HSE06 hybrid DFT predicts that a pair made of Hf substituting for Al and Hf substituting for Al (Hf_{Al}–Hf_{Al}) in wurtzite aluminium nitride [P6_3mc, no. 186] (charge +1, spin 1/2, about Cs symmetry, nucleus: Al with 4 N at 1.88 to 1.90 Å, 5.34 Å from the atom with the most spin) has a quadrupole coupling eQVzz/h of ²⁷Al of 1.65 MHz, a field-gradient asymmetry η of 0.44, a net spin on the atom (in its Voronoi cell) of 0.004 electrons, a net s spin on the atom (in its PAW sphere) of 0.001 electrons and a net p spin on the atom (in its PAW sphere) of 0.001 electrons.
DD-PBE0 on HSE06 geometries predicts that an oxygen divacancy (V_{O}–V_{O}) in θ-aluminum(III) oxide (charge -1, spin 1/2, on the O site with 3 Al at a mean 1.83 Å and the O site with 3 Al at a mean 1.79 Å, about C1 symmetry, nucleus: Al with 6 O at 1.84 to 2.04 Å, 5.28 Å from the atom with the most spin) has a quadrupole coupling eQVzz/h of ²⁷Al of 3.47 MHz and a net spin on the atom (in its Voronoi cell) of 0.006 electrons.
PBEsol on HSE06 geometries predicts that a pair made of Al substituting for La and F substituting for O (Al_{La}–F_{O}) in hexagonal lanthanum sesquioxide (charge 0, spin 1/2, on the O site with 6 La at a mean 2.73 Å, about C1 symmetry, nucleus: Al with 4 O at 1.79 to 1.81 Å, part of the defect, 3.95 Å from the atom with the most spin) (remark: the cell is far too small for this state) has a quadrupole coupling eQVzz/h of ²⁷Al of 7.87 MHz and a net spin on the atom (in its Voronoi cell) of 0.004 electrons.
r²SCAN on HSE06 geometries gives a pair made of Al substituting for Hf and H at an interstitial site (Al_{Hf}–H_{i}) in ordered Hf0.5Zr0.5O2 [Pc, no. 7] (polar orthorhombic phase, Hf and Zr in alternate (001) planes, charge +1, spin 1/2, about C1 symmetry, nucleus: Al with 6 O at 1.86 to 2.14 Å and 1 H at 2.13 Å, part of the defect, 2.14 Å from the atom with the most spin) (remark: a lower, rearranged state exists) a quadrupole coupling eQVzz/h of ²⁷Al of 4.10 MHz and a net spin on the atom (in its Voronoi cell) of -0.005 electrons.
PBEsol on HSE06 geometries predicts that a pair made of Al substituting for Zr and N substituting for O (Al_{Zr}–N_{O}) in monoclinic zirconium(IV) oxide (charge -1, spin 1/2, on the O site with 3 Zr at a mean 2.09 Å, about C1 symmetry, nucleus: Al with 5 O at 1.86 to 2.10 Å and 1 N at 2.00 Å, part of the defect, 2.0 Å from the atom with the most spin) (remark: this charge is never the stable one) has a quadrupole coupling eQVzz/h of ²⁷Al of 4.06 MHz and a net spin on the atom (in its Voronoi cell) of -0.003 electrons.